Computed values

## Bi2 Pb7 (P$\bar{3}$1m)
HSE06 results
atomic volume: 31.1 Å^3/atom

## aluminum niobate (Cmcm)
RPA@r2SCAN results
formation energy from the elements: -2.87 eV/atom